{"compound": "(10-14)-oriented CoCl₂ surface", "system": "reaction Co(CO)2* + 2 Cl* → Co vacancy + CoCl2(CO)2(g) at a top Co atom (originally bonded to 5 Cl), 1.49 nm² cell", "method": "HSE06-D3(BJ)//r2SCAN+rVV10", "remark": "not checked against measurements; another spin state is close in energy", "ΔE_des of the etch product [eV]": 1.53}
{"compound": "ZnF2(110)", "system": "reaction ZnBr2* → Zn vacancy + ZnBr2(g) at a top Zn atom (originally bonded to 5 F), 1.65 nm² cell", "method": "RPBE//r2SCAN+rVV10", "remark": "not checked against measurements", "ΔE_des of the etch product [eV]": 0.43}
{"compound": "HfF4(100)", "system": "reaction Hf(PMe3)* + 4 F* → Hf vacancy + HfF4(PMe3)(g) at a top Hf atom (originally bonded to 6 F), 1.52 nm² cell", "method": "HSE06-D3(BJ)//r2SCAN+rVV10", "remark": "not checked against measurements", "ΔE_des of the etch product [eV]": 4.07}
{"compound": "(0001) surface of fluorinated α-Al₂O₃, 15.3 F atoms/nm²", "system": "reaction Al(acac)2* + F* → Al vacancy + AlF(acac)2(g) at a top Al atom (originally bonded to 3 O and 3 F), 1.37 nm² cell", "method": "ωB97M-V//r2SCAN+rVV10", "remark": "not checked against measurements; a state may be metastable", "ΔE_des of the etch product [eV]": 2.14}